DFT results

Rh at the Σ5 (310)[001] symmetric tilt grain boundary in bcc Mo, one solute atom per 0.78 nm²
functional: r2SCAN
remark: this method missed its lab check
solute segregation energy to the lowest-energy site from a substitutional site in bulk Mo (negative if bound): -0.86 eV